Calculated properties

formula	symmetry	system	theory	remark	effective mass of electrons [mₑ]
CaF2	Fm-3m, cubic	ε_biax = +2% in the (111) plane, all other strains zero	PBEsol	-	0.55
BeHgS2	P-4m2	-	revPBE+D3(BJ)	-	0.18
MgSe2Zn	P3m1, trigonal	ε_biax = +2% in the (0001) plane, all other strains zero	LDA	-	0.11
In2AlAs3	Imm2	-	LDA	doubtful: the gap is so narrow that the bands may be inverted	0.02